According to r2SCAN+rVV10, orthorhombic Sn2SrTe3 [Pmc21, No. 26] has a DOS-weighted average of E − E_VBM over occupied Te 5p states of -2.46 eV.
According to r2SCAN, orthorhombic NpCuSr2S5 [Cmc21, No. 36] has a DOS-weighted average of E − E_VBM over occupied S 3p states of -2.48 eV.
At the r2SCAN+rVV10 level, monoclinic BaAsSe2 [C2, No. 5] shows a DOS-weighted average of E − E_VBM over occupied Se 4p states of -1.93 eV.
At the r2SCAN+rVV10 level, orthorhombic AgGdBaTe2Se [Cmcm, No. 63] shows a DOS-weighted average of E − E_VBM over occupied Gd 4f states of -5.31 eV, a number of 5s electrons per tellurium atom in filled states of 1.8, a DOS-weighted average of E − E_VBM over occupied Te 5s states of -10.49 eV, a number of 5p electrons per tellurium atom in filled states of 4.9, a DOS-weighted average of E − E_VBM over occupied Te 5p states of -1.96 eV and a number of 4p electrons per selenium atom in filled states of 4.9.
According to r2SCAN+rVV10, tetragonal In2TeS2 [I41md, No. 109] has a DOS-weighted average of E − E_VBM over occupied Te 5p states of -1.20 eV, a number of 3p electrons per sulfur atom in filled states of 4.6 and a DOS-weighted average of E − E_VBM over occupied S 3p states of -2.44 eV.
According to r2SCAN+rVV10, LaSc3Te6 [P21/m] has a DOS-weighted average of E − E_VBM over occupied Te 5s states of -11.11 eV, a number of 5p electrons per tellurium atom in filled states of 4.6 and a DOS-weighted average of E − E_VBM over occupied Te 5p states of -2.71 eV.
At the r2SCAN+rVV10 level, monoclinic TbNdTl2Se4 [P2/m, No. 10] shows a DOS-weighted average of E − E_VBM over occupied Se 4p states of -2.60 eV.
According to r2SCAN+rVV10, monoclinic Ga2K2As3 [P21/c, No. 14] has a DOS-weighted average of E − E_VBM over occupied As 4s states of -9.97 eV, a number of 4p electrons per arsenic atom in filled states of 3.9 and a DOS-weighted average of E − E_VBM over occupied As 4p states of -2.05 eV.